1. BaTa₂O₆ [Pbam]: DFT-r2SCAN lattice thermal conductivity along a at 300 K by the Boltzmann equation in r2SCAN 2.81 W/(m K), lattice thermal conductivity along b at 300 K by the Boltzmann equation in r2SCAN 2.22 W/(m K), lattice thermal conductivity along c at 300 K by the Boltzmann equation in r2SCAN 9.11 W/(m K), free path beyond which half of the heat is carried at 300 K by the Boltzmann equation in r2SCAN 8.2 nm, mean lattice thermal conductivity with one isotope of each element at 300 K by the Boltzmann equation in r2SCAN 4.73 W/(m K), share of the heat-carrying phonons' scattering that is by four-phonon collisions at 300 K by the Boltzmann equation in r2SCAN 5.9 %